Calculated properties

DFT (PBEsol) gives Mn5Fe (P-62m) (+2.25% shear strain between [11-20] and [1-100]) a lowest optical phonon at the zone centre (negative if imaginary) of 138.9 cm⁻¹. r2SCAN+SOC gives Zn3Zr2TiN6 (C2/m) (remark: doubtful) a mean electron effective mass of 0.91 electron masses. HISS predicts that HfIr4Al3 (P4/mmm) has a density of states within about 0.2 eV of the Fermi level of 0.197 states/eV per atom. MS-PBEl gives ordered CdS0.6Se0.2Te0.2 (R3m) a volume of 28.4 Å³ per atom.